crystal & symmetry & case & method & remark & result & experiment \\
\hline
TiAl$_{3}$N$_{4}$ & I4/mmm, no. 139 & neutral Al-on-Ti antisite, supercell of 40 atoms & HISS & - & D(E) averaged from about 0.4 eV below to about 0.4 eV above E$_{F}$ 0.154 states/eV per atom & - \\
orthorhombic strontium copper cobalt fluoride SrCuCo2F8 & #65 & (010)-oriented surface, d_slab = 10.8 Å & r2SCAN meta-GGA & doubtful & surface formation energy 0.40 J/m² & - \\
ε-FeSi & P2$_{1}$3, no. 198 & substitutional Sn on the Fe site, x_Sn = 3.12% & r2SCANh & doubtful: the k-mesh, or the interpolation on it, may be too coarse & calculated maximum bandgap in the neighbourhood of the Fermi energy 0.687 eV; calculated gap between the highest occupied and lowest unoccupied levels 0.687 eV; total spin magnetic moment of the cell 6 μB; maximum site-projected spin moment 1.630 μB & undoped FeSi (ε, B20, P213): band gap = 0.06 eV \\
Pb$_{4}$Zr$_{3}$TiO$_{12}$ & Cm, no. 8 & - & MACE-MPA-0 (machine-learned potential) & - & bulk modulus B 110 GPa & - \\
L12 AuCu$_{3}$ & Pm$\bar{3}$m, no. 221 & - & HISS & - & D(E) averaged from about 0.4 eV below to about 0.4 eV above E$_{F}$ 0.205 states/eV per atom & - \\
Ta$_{4}$TiC$_{5}$ & R$\bar{3}$m, no. 166 & substitutional vanadium on the Ta site (site 2 of 2), site fraction 1/16 & PET-OMAD-S (machine-learned potential) & - & substitution energy 0.54 eV & - \\
Ti$_{2}$VMo$_{5}$ & I4/mmm, no. 139 & substitutional Nb on the vanadium site, site fraction 1/4 & r2SCAN meta-GGA & - & D(E) averaged from about 0.4 eV below to about 0.4 eV above E$_{F}$ 1.007 states/eV per atom & - \\
Fe$_{4}$TiSi$_{3}$ & P4/mmm, no. 123 & substitutional Ge on the Si site (site 3 of 3), site fraction 1/12 & HSE06 hybrid DFT & - & substitution energy 1.37 eV & - \\
Sr3GeO & Pnma & Cl substituting for O, 1 in 8 & SevenNet-l3i5 (machine-learned potential) & - & substitution energy 2.28 eV & - \\
In3Al2Sb5 & Cm & neutral Al-on-In antisite (site 1 of 2), 30-atom cell & GW (G0W0@r2SCAN) & - & calculated maximum bandgap in the neighbourhood of the Fermi energy 1.172 eV; calculated gap between the highest occupied and lowest unoccupied levels 1.172 eV & - \\
Pd$_{3}$Te$_{2}$(100) & Cmcm, no. 63 & 3.9 Å thin film & r2SCAN meta-GGA & - & E$_{vac}$ − E$_{F}$ 4.65 eV & - \\
In$_{5}$GaP$_{4}$As$_{2}$ & P$\bar{4}$m2, no. 115 & substitutional Mg on the In site (next to 2 As and 2 P), site fraction 1/10 & r2SCAN meta-GGA & - & substitution energy 0.18 eV & - \\
Au$_{6}$Ag$_{2}$In & C2/m, no. 12 & - & GGA-PBEsol & without LO-TO splitting & highest optical phonon frequency at Γ 148 cm-1 & - \\
Ni$_{2}$H & P$\bar{3}$m1, no. 164 & neutral Ni vacancy, supercell size: 27 atoms, chemical potential limit: Ni-rich & GGA-PBEsol & - & formation energy 1.15 eV & - \\
At$_{2}$Br & C2, no. 5 & - & rVV10 & - & polycrystalline shear modulus in the Voigt-Reuss-Hill approximation 5.24 GPa; VRH Young's modulus 14.07 GPa; polycrystalline Poisson's ratio ν (Hill average) 0.343 & - \\
orthorhombic Ba$_{2}$In$_{2}$O$_{5}$ & - & substitutional Ti on the In site (4-fold site), site fraction 1/8 & r2SCAN meta-GGA & - & a 16.88 Å; length of lattice vector b 6.114 Å; c 5.974 Å; average distance from the impurity site to the 4 nearest atoms 1.832 Å; relative variation of the volume per atom 0.225 % & - \\
Sr$_{2}$MgPd$_{3}$Ge$_{4}$ & P$\bar{4}$m2, no. 115 & neutral Ge vacancy (site 1 of 3), 30-atom supercell, referenced to the pure elements & GGA-PBEsol & - & formation energy 1.33 eV & - \\
Sr$_{2}$AuIn$_{3}$(010) & Cm, no. 8 & 4.9 Å thin film & r2SCAN+SOC & - & D(E) averaged from about 0.2 eV below to about 0.2 eV above E$_{F}$ 0.714 states/eV per atom & - \\
PtV2Te6 & - & Sb substituting for Te (next to 1 Pt and 2 V) in a sheet, 1 in 18 & r2SCAN meta-GGA & doubtful & total spin magnetic moment of the cell 8.895 μB & - \\
Sb$_{2}$Se$_{2}$Te & R3m, no. 160 & substitutional Zr on the Sb site (next to 6 Se), site fraction 1/14 & HSE06 hybrid DFT & doubtful: it includes the strain energy of another functional's geometry & substitution energy -2.96 eV & - \\
Hf5CrN6 & P2/m & neutral N interstitial, 24-atom cell & GGA-PBEsol & - & D(E) averaged from about 0.4 eV below to about 0.4 eV above E$_{F}$ 0.314 states/eV per atom; spin polarization near E$_{F}$ -5.38 %; total spin magnetic moment of the cell 3.171 μB & - \\
B$_{4}$C & Cm, no. 8 & - & r2SCAN meta-GGA & - & a 10.09 Å; length of lattice vector b 11.19 Å; c 8.751 Å & - \\
Zr$_{2}$NiCu & P2$_{1}$/m, no. 11 & - & GGA-PBEsol & - & D(E) averaged from about 0.2 eV below to about 0.2 eV above E$_{F}$ 0.843 states/eV per atom & - \\
MnNiSn$_{4}$ & I422, no. 97 & - & GGA-PBEsol & - & calculated bandgap 0.00 eV & - \\
La2OSe2 & Cmc21 & - & r2SCAN meta-GGA & - & effective mass of electrons 0.65 m0 & - \\
NaLi$_{4}$NBr$_{2}$ & R$\bar{3}$m, no. 166 & - & r2SCAN+D3(BJ)-ATM & - & directional harmonic mean hole mass ⟨1/m$_{h}$*⟩⁻¹ 1.137 m0 & - \\
MoCrP4 & Cm & - & HSE06 hybrid DFT & - & calculated bandgap 0.00 eV & - \\
KMnCl$_{3}$ & P4/mbm, no. 127 & - & BEEF-vdW & not the ground state & maximum site-projected spin moment 4.514 μB & KMnCl3 (α, Pnma): ordered moment = 4.6 μB (for Mn) \\
AgAl & Fd$\bar{3}$m, no. 227 & substitutional Zn on the Al site, site fraction 1/16 & PET-OMat-S (machine-learned potential) & - & substitution energy -0.03 eV & - \\
Au$_{6}$Cu$_{5}$(001) & Immm, no. 71 & 5.9 Å thin film & r2SCAN meta-GGA & - & ⟨d$_{NN}$⟩ 2.609 Å; separation of the film's two opposite outermost atomic planes 4.297 Å; shortest interatomic distance d$_{min}$ 2.591 Å & - \\
Zr3TiSb2As2 & P3m1 & Y substituting for Zr (site 2 of 3), 1 in 12 & HSE06 hybrid DFT & - & D(E) averaged from about 0.4 eV below to about 0.4 eV above E$_{F}$ 0.304 states/eV per atom & - \\
Ta3Ni & Pm-3n & neutral N interstitial, 32-atom cell & HSE12 & - & D(E) averaged from about 0.4 eV below to about 0.4 eV above E$_{F}$ 0.586 states/eV per atom & - \\